When the reaction GaCl3(g) → GaCl2* + Cl* (dissociative adsorption) at two neighbouring atoms of a step's edge (bare Si and bare Si) on otherwise H-terminated Si(001)-(2×1) with nonrebonded SB steps (in-plane supercell area 4.73 nm²) is calculated with r²SCAN+rVV10 (remark: this method missed its lab check on barriers; a barrierless path may exist; a higher saddle may lie on the way; a spin crossing wasn't calculated; the saddle covers only a later part of the step), the activation barrier (from the start of the path) is 0.01 eV, the transition-state energy (relative to the separated reactants) is -2.43 eV, the reverse barrier is 0.45 eV and the overall barrier (largest rise from any state to a later one) is 0.01 eV.